Relaxed structures from a DFT study of Mn on B's site at the P core of the 30° Shockley partial in BP (F-43m)

They can include metastable forms and reference structures, such as a clean host or a free molecule. Learned potentials proposed many of the starting structures, and made any amorphous part.

The defect in the dipole's cell (B287MnP288, charge -1, net moment 3 μB), relaxed in r2SCAN:
576
Lattice="17.1489 -15.7539 0.7958 16.2748 15.7539 -0.6512 0 0 12.8304" pbc="T T T"
P 10.01 7.538 -0.251
B 11.881 8.189 -0.16
B 23.001 8.184 -0.208
B 13.83 2.946 -0.065
P 13.779 4.91 -0.112
P 19.34 4.909 -0.091
B 15.631 5.561 -0.091
B 21.177 5.57 -0.133
P 15.612 7.523 -0.1
P 21.16 7.522 -0.143
B 17.463 8.172 -0.096
P 17.467 10.132 -0.071
P 11.895 10.165 -0.139
B 13.769 10.806 -0.078
B 19.314 10.777 -0.091
P 17.55 2.289 -0.026
B 19.383 2.949 -0.049
P 19.338 12.733 -0.037
P 13.812 12.773 -0.011
B 15.682 13.428 0.016
B 10.389 -2.352 0.191
B 21.471 -2.28 0.206
B 8.598 -5.064 0.334
P 8.604 -3.161 0.301
P 23.422 -5.547 0.359
B 25.292 -4.862 0.446
P 25.294 -2.859 0.404
P 6.728 -5.635 0.453
B 4.901 -2.402 0.538
B 27.211 -2.252 0.728
P 5.005 -0.454 0.735
B 3.216 0.302 0.824
P 32.947 -0.338 0.938
B 31.138 0.335 0.975
P 3.391 2.286 0.993
P 27.367 -0.283 1.089
B 5.29 2.931 1.085
P 5.318 4.914 1.123
B 27.603 3.022 1.226
P 27.624 4.962 1.251
B 7.202 5.556 1.259
B 9.076 8.217 1.32
P 7.872 -0.617 1.352
P 9.162 2.243 1.417
P 25.771 2.394 1.406
P 10.975 4.909 1.415
B 23.94 5.605 1.364
P 23.931 7.543 1.367
B 11.016 2.937 1.471
B 22.145 2.966 1.498
P 16.566 4.907 1.523
P 22.11 4.924 1.458
B 12.835 5.566 1.473
B 18.411 5.56 1.513
P 12.82 7.536 1.459
P 18.391 7.52 1.504
B 14.682 8.182 1.5
B 20.237 8.173 1.474
P 14.691 10.149 1.526
P 20.237 10.128 1.493
B 16.55 10.797 1.544
B 9.499 0.289 1.615
B 20.408 0.333 1.634
P 14.773 2.288 1.565
P 20.321 2.297 1.556
B 16.613 2.945 1.566
P 16.586 12.763 1.605
B 18.44 13.417 1.599
P 13.059 -0.341 1.671
P 18.579 -0.329 1.661
P 24.077 -0.275 1.662
B 14.878 0.324 1.655
P 14.967 -13.434 1.758
B 16.825 -12.772 1.758
P 16.871 -10.808 1.811
B 18.733 -10.155 1.834
B 13.191 -10.141 1.849
P 18.75 -8.188 1.85
B 15.04 -7.531 1.836
P 15.025 -5.571 1.818
B 16.87 -4.914 1.813
P 11.303 -2.985 1.805
P 16.827 -2.951 1.762
B 13.126 -2.307 1.757
B 18.669 -2.293 1.763
P 13.196 -8.187 1.86
B 9.51 -7.579 1.945
B 20.612 -7.534 1.893
P 9.506 -5.645 1.937
P 20.604 -5.563 1.87
B 11.331 -4.945 1.856
B 22.465 -4.9 1.927
P 22.433 -2.927 1.859
B 7.692 -2.483 1.878
B 24.284 -2.232 1.918
P 24.359 -8.208 2.028
B 25.764 0.535 1.983
P 26.236 -5.547 2.093
B 5.808 -4.978 2.089
P 5.817 -3.026 2.112
B 28.119 -4.919 2.25
P 28.155 -2.948 2.319
B 30.055 -2.313 2.397
P 2.245 -0.347 2.394
B 0.434 0.328 2.425
P 30.238 -0.334 2.565
B 28.463 0.337 2.637
Mn 6.293 0.141 2.662
P 28.515 2.331 2.775
P 6.268 2.41 2.76
B 8.184 2.936 2.948
P 8.17 4.91 2.903
B 26.704 5.616 2.875
B 24.843 3.115 2.972
P 24.845 5.015 2.965
B 10.029 5.579 2.987
P 10.02 7.556 2.958
B 11.887 8.201 3.05
B 23.008 8.178 2.999
P 11.973 2.282 3.121
P 23.06 2.334 3.107
B 13.822 2.945 3.146
P 13.776 4.91 3.097
P 19.344 4.909 3.116
B 15.629 5.561 3.118
B 21.183 5.569 3.074
P 15.611 7.524 3.108
P 21.164 7.524 3.064
B 17.463 8.174 3.112
P 17.467 10.136 3.136
P 11.898 10.174 3.072
B 13.77 10.811 3.134
B 19.315 10.784 3.116
B 23.092 0.355 3.212
P 17.554 2.289 3.182
B 19.388 2.947 3.159
P 19.332 12.743 3.176
P 13.809 12.777 3.203
B 15.68 13.43 3.231
P 10.296 -0.365 3.285
P 15.811 -0.331 3.274
P 21.306 -0.316 3.273
B 12.108 0.316 3.255
B 17.643 0.326 3.259
P 17.728 -13.441 3.35
B 14.075 -12.762 3.387
B 19.605 -12.782 3.384
P 14.106 -10.802 3.435
P 19.657 -10.814 3.439
B 15.955 -10.149 3.422
P 15.966 -8.186 3.438
B 17.819 -7.532 3.447
P 17.805 -5.568 3.428
B 14.094 -4.918 3.42
P 14.053 -2.957 3.371
P 19.615 -2.948 3.394
B 10.369 -2.332 3.402
B 15.888 -2.296 3.352
B 21.46 -2.279 3.417
B 21.531 -10.166 3.508
P 10.432 -8.2 3.535
P 21.55 -8.19 3.514
B 12.271 -7.536 3.474
P 12.257 -5.582 3.457
B 8.575 -4.989 3.545
B 19.658 -4.912 3.452
P 8.564 -3.046 3.508
B 23.422 -7.537 3.6
P 23.424 -5.548 3.565
P 25.307 -2.872 3.605
P 6.729 -5.628 3.661
B 25.298 -4.868 3.651
B 4.886 -2.355 3.798
B 27.235 -2.265 3.918
B 25.798 0.531 3.87
B 3.076 0.349 4.05
P 4.792 -0.394 4.169
P 27.475 -0.297 4.188
P 32.935 -0.336 4.173
B 31.117 0.334 4.21
P 3.363 2.318 4.196
B 5.269 3.003 4.307
P 5.304 4.953 4.349
B 27.617 3.028 4.403
P 27.629 4.966 4.449
P 25.795 2.389 4.471
B 7.2 5.561 4.466
B 9.076 8.22 4.53
P 9.143 2.257 4.621
P 10.97 4.908 4.624
B 23.939 5.611 4.599
P 23.929 7.551 4.594
B 11.004 2.935 4.685
B 22.141 2.969 4.715
P 16.565 4.907 4.73
P 22.109 4.928 4.674
B 12.831 5.564 4.683
B 18.41 5.561 4.72
P 12.819 7.534 4.667
P 18.39 7.52 4.71
B 14.682 8.181 4.708
B 20.235 8.173 4.68
P 14.693 10.148 4.734
P 20.234 10.128 4.699
P 7.514 -0.478 4.784
P 24.182 -0.269 4.758
B 9.291 0.295 4.835
P 14.768 2.288 4.772
P 20.318 2.297 4.772
B 16.611 2.944 4.773
B 16.552 10.798 4.752
P 16.588 12.763 4.816
B 18.438 13.428 4.811
P 13.035 -0.338 4.877
P 18.57 -0.329 4.886
B 14.863 0.324 4.861
B 20.393 0.333 4.864
P 14.962 -13.435 4.972
B 16.821 -12.773 4.97
P 16.87 -10.808 5.02
B 18.732 -10.154 5.042
B 15.041 -7.53 5.043
P 15.024 -5.57 5.027
B 16.869 -4.914 5.021
P 11.288 -2.973 5.013
P 16.825 -2.951 4.971
B 13.114 -2.303 4.965
B 18.666 -2.293 4.974
B 13.193 -10.138 5.053
P 13.197 -8.185 5.067
P 18.75 -8.186 5.057
B 20.613 -7.531 5.102
P 9.492 -5.612 5.141
P 20.608 -5.56 5.076
B 11.324 -4.934 5.064
B 22.471 -4.895 5.133
P 22.444 -2.919 5.062
B 7.616 -2.39 5.119
B 24.308 -2.225 5.109
P 24.36 -8.204 5.239
B 9.502 -7.557 5.153
P 26.234 -5.544 5.305
B 5.801 -4.982 5.291
P 5.803 -3.038 5.331
B 28.114 -4.913 5.463
P 28.145 -2.938 5.537
B 30.039 -2.307 5.612
P 2.215 -0.337 5.629
B 5.941 0.31 5.647
B 0.423 0.335 5.66
P 30.152 -0.324 5.801
B 28.311 0.36 5.874
P 6.196 2.274 5.894
P 28.47 2.336 5.987
B 8.129 2.874 6.145
P 8.135 4.875 6.112
B 26.71 5.604 6.078
B 24.905 2.961 6.17
P 24.878 4.932 6.165
B 10.01 5.552 6.195
P 10.01 7.54 6.166
B 23.001 8.196 6.207
P 11.965 2.279 6.327
P 23.086 2.314 6.307
P 13.774 4.908 6.305
P 19.34 4.91 6.324
B 15.628 5.561 6.326
B 21.178 5.574 6.281
P 15.612 7.526 6.316
P 21.161 7.528 6.271
B 11.881 8.19 6.256
B 17.466 8.177 6.32
P 17.472 10.141 6.345
P 11.895 10.165 6.278
B 13.769 10.806 6.338
B 19.324 10.794 6.324
B 23.228 0.359 6.393
P 17.548 2.289 6.39
B 13.817 2.942 6.354
B 19.382 2.95 6.367
P 13.811 12.773 6.407
P 19.352 12.76 6.383
B 15.68 13.43 6.436
P 10.237 -0.359 6.479
P 15.796 -0.332 6.48
P 21.38 -0.318 6.46
B 12.07 0.314 6.454
B 17.625 0.325 6.467
P 17.727 -13.435 6.564
B 14.053 -12.769 6.598
B 19.601 -12.769 6.597
P 14.098 -10.805 6.643
B 15.951 -10.151 6.63
P 15.965 -8.187 6.645
P 17.807 -5.567 6.635
B 14.09 -4.919 6.626
P 14.046 -2.957 6.576
P 19.621 -2.945 6.599
B 10.346 -2.322 6.61
B 15.882 -2.296 6.559
B 21.472 -2.28 6.621
P 19.654 -10.804 6.653
B 21.526 -10.143 6.725
P 10.427 -8.202 6.736
P 21.547 -8.178 6.73
B 12.269 -7.538 6.679
B 17.819 -7.532 6.654
P 12.252 -5.581 6.662
B 19.661 -4.911 6.659
P 8.537 -3.015 6.722
B 23.421 -7.533 6.81
P 23.423 -5.545 6.775
B 8.564 -4.965 6.756
P 25.295 -2.859 6.82
P 6.722 -5.617 6.868
B 25.293 -4.861 6.863
B 4.927 -2.346 6.995
B 27.211 -2.252 7.144
P 5.029 -0.366 7.205
B 3.205 0.324 7.231
P 32.93 -0.336 7.372
B 31.127 0.336 7.403
P 3.37 2.306 7.397
P 27.366 -0.283 7.505
B 5.268 2.952 7.484
P 5.31 4.925 7.539
B 27.603 3.021 7.64
P 27.625 4.962 7.662
B 7.194 5.552 7.674
B 9.073 8.214 7.737
P 9.128 2.242 7.829
P 25.771 2.393 7.821
P 10.963 4.899 7.832
B 23.94 5.606 7.777
P 23.93 7.546 7.778
B 10.995 2.926 7.891
B 22.146 2.967 7.911
P 16.564 4.905 7.938
P 22.111 4.925 7.871
B 12.827 5.56 7.89
B 18.409 5.56 7.928
P 12.816 7.532 7.875
P 18.39 7.519 7.919
B 14.68 8.181 7.916
B 20.235 8.172 7.889
P 14.691 10.149 7.942
P 20.234 10.126 7.909
B 20.41 0.333 8.046
P 14.765 2.287 7.979
P 20.322 2.297 7.97
B 16.609 2.943 7.981
B 16.553 10.8 7.959
P 16.591 12.766 8.022
B 18.449 13.424 8.017
P 13.017 -0.341 8.08
P 18.581 -0.329 8.073
P 24.077 -0.275 8.077
B 9.305 0.296 8.07
B 14.852 0.323 8.065
P 14.964 -13.433 8.177
B 16.821 -12.768 8.177
P 16.869 -10.805 8.229
B 15.041 -7.531 8.25
P 15.025 -5.571 8.231
B 16.87 -4.914 8.226
P 11.28 -2.973 8.215
P 16.827 -2.951 8.174
B 13.108 -2.304 8.17
B 18.669 -2.293 8.177
B 18.73 -10.151 8.253
B 13.191 -10.141 8.263
P 13.196 -8.187 8.272
P 18.749 -8.184 8.268
B 20.61 -7.527 8.314
P 9.489 -5.611 8.344
P 20.604 -5.56 8.288
B 11.321 -4.934 8.268
B 22.465 -4.899 8.344
P 22.433 -2.927 8.274
B 24.284 -2.231 8.334
P 24.358 -8.21 8.446
B 9.501 -7.558 8.353
B 7.63 -2.428 8.379
B 25.763 0.535 8.399
P 26.235 -5.549 8.51
B 5.801 -4.987 8.505
P 7.639 -0.535 8.479
P 5.806 -3.045 8.55
B 28.117 -4.921 8.666
P 28.153 -2.949 8.736
B 30.052 -2.314 8.814
P 2.268 -0.342 8.813
B 0.446 0.33 8.848
B 5.977 0.309 8.839
P 30.231 -0.334 8.987
B 28.458 0.337 9.057
P 6.204 2.267 9.093
P 28.514 2.331 9.191
P 8.135 4.87 9.321
B 26.704 5.614 9.282
B 8.13 2.869 9.356
B 24.843 3.114 9.386
P 24.845 5.014 9.377
B 10.009 5.549 9.403
P 10.008 7.539 9.374
B 23.008 8.168 9.412
P 11.965 2.273 9.535
P 23.059 2.334 9.521
P 13.772 4.906 9.511
P 19.344 4.907 9.53
B 15.627 5.559 9.533
B 21.183 5.566 9.488
P 15.611 7.524 9.523
P 21.163 7.519 9.478
B 11.879 8.19 9.465
B 17.464 8.175 9.527
P 11.893 10.167 9.487
B 13.768 10.807 9.549
B 19.323 10.788 9.532
B 23.092 0.355 9.626
P 17.555 2.288 9.594
B 13.817 2.94 9.56
B 19.389 2.946 9.572
P 17.471 10.138 9.551
P 13.809 12.775 9.617
P 19.352 12.752 9.591
B 15.681 13.429 9.645
P 10.255 -0.372 9.72
P 15.815 -0.332 9.675
P 21.306 -0.316 9.687
B 12.088 0.309 9.676
B 17.645 0.325 9.665
P 17.729 -13.439 9.768
B 14.074 -12.761 9.805
B 19.605 -12.78 9.802
B 15.954 -10.148 9.839
P 17.806 -5.567 9.844
B 14.095 -4.92 9.83
P 14.054 -2.959 9.777
P 19.615 -2.947 9.809
B 10.354 -2.338 9.825
B 15.888 -2.297 9.761
B 21.46 -2.279 9.832
P 14.105 -10.801 9.85
P 19.656 -10.813 9.858
B 21.531 -10.168 9.925
P 10.433 -8.203 9.937
P 15.966 -8.185 9.853
P 21.549 -8.19 9.933
B 12.272 -7.538 9.883
B 17.818 -7.531 9.864
P 12.258 -5.584 9.863
B 19.657 -4.91 9.868
B 23.421 -7.538 10.017
P 23.424 -5.549 9.982
B 8.572 -4.999 9.977
P 8.553 -3.059 9.963
P 25.306 -2.873 10.021
P 6.728 -5.644 10.075
B 25.296 -4.869 10.067
B 4.926 -2.355 10.197
B 27.233 -2.265 10.334
B 25.796 0.532 10.286
P 5.016 -0.372 10.379
B 3.211 0.319 10.434
P 27.47 -0.297 10.605
P 32.944 -0.337 10.587
B 31.122 0.334 10.627
P 3.376 2.3 10.605
B 5.276 2.939 10.694
P 5.313 4.915 10.746
B 27.616 3.028 10.818
P 25.794 2.389 10.886
P 27.628 4.966 10.861
B 7.195 5.548 10.883
B 9.072 8.213 10.945
P 9.13 2.226 11.045
P 10.963 4.895 11.04
B 23.939 5.604 11.013
P 23.931 7.542 11.006
B 10.999 2.919 11.098
B 22.141 2.967 11.13
P 16.566 4.905 11.144
P 22.108 4.925 11.089
B 12.828 5.558 11.096
B 18.41 5.558 11.134
P 12.817 7.529 11.082
P 18.389 7.516 11.125
B 14.68 8.178 11.123
B 20.234 8.165 11.095
P 14.692 10.145 11.148
P 20.231 10.116 11.115
P 24.179 -0.269 11.173
P 14.775 2.287 11.182
P 20.317 2.296 11.187
B 16.614 2.944 11.186
B 16.553 10.796 11.166
P 16.591 12.762 11.227
B 18.446 13.418 11.221
P 13.074 -0.343 11.27
P 18.57 -0.329 11.297
B 9.327 0.272 11.326
B 14.888 0.323 11.26
B 20.392 0.332 11.277
P 14.965 -13.435 11.389
B 16.826 -12.774 11.388
P 16.871 -10.809 11.437
P 15.025 -5.57 11.439
B 16.869 -4.914 11.435
P 11.305 -2.988 11.419
P 16.826 -2.951 11.383
B 13.129 -2.308 11.372
B 18.666 -2.293 11.388
B 18.734 -10.157 11.461
B 13.193 -10.138 11.467
P 13.197 -8.186 11.48
P 18.751 -8.188 11.475
B 15.04 -7.53 11.458
B 20.614 -7.533 11.518
P 9.51 -5.656 11.544
P 20.607 -5.56 11.493
B 11.333 -4.949 11.473
B 22.47 -4.895 11.549
P 22.443 -2.919 11.477
B 24.307 -2.224 11.524
B 9.512 -7.586 11.558
B 7.641 -2.482 11.608
P 24.357 -8.212 11.654
P 26.232 -5.548 11.72
B 5.802 -5.008 11.702
P 5.805 -3.075 11.744
B 28.112 -4.916 11.878
P 28.144 -2.939 11.951
B 30.039 -2.308 12.026
P 7.667 -0.577 11.95
P 2.281 -0.35 12.02
B 5.931 0.271 12
B 0.469 0.327 12.051
P 30.153 -0.324 12.214
B 28.311 0.361 12.288
P 6.204 2.24 12.31
P 28.469 2.338 12.402
P 8.136 4.867 12.529
B 26.712 5.597 12.493
B 8.137 2.863 12.568
B 24.904 2.96 12.586
P 24.878 4.93 12.582
B 10.011 5.548 12.61
P 11.986 2.28 12.738
P 23.084 2.314 12.723
B 23.226 0.359 12.809
P 10.409 -0.364 12.887
P 15.806 -0.333 12.892
P 21.378 -0.318 12.876
B 12.182 0.316 12.851
B 17.631 0.325 12.881
P 17.741 -13.442 12.977
B 14.053 -12.768 13.013
B 19.619 -12.787 13.017
B 15.951 -10.151 13.046
B 14.095 -4.921 13.041
P 14.055 -2.96 12.99
P 19.62 -2.945 13.014
B 15.888 -2.297 12.973
P 14.097 -10.804 13.058
P 19.661 -10.818 13.067
B 21.534 -10.169 13.132
P 15.964 -8.187 13.06
P 21.551 -8.192 13.139
B 12.271 -7.543 13.094
B 17.818 -7.532 13.07
P 12.258 -5.588 13.076
P 17.806 -5.567 13.05
B 19.66 -4.911 13.074
P 10.432 -8.214 13.152
B 23.421 -7.536 13.224
